Compound	Symmetry	Case	Theory	Result
ordered In₀.₂Al₀.₈P₀.₄As₀.₆	#119	-	r²SCAN	lattice parameter a 4.014 Å; c-axis lattice parameter 28.44 Å
La₃SeS₂	#164	neutral lanthanum-site vacancy (next to 6 S), simulation box of 24 atoms	r²SCAN	average DOS within approximately ±0.4 eV of the Fermi level 0.500 states/eV per atom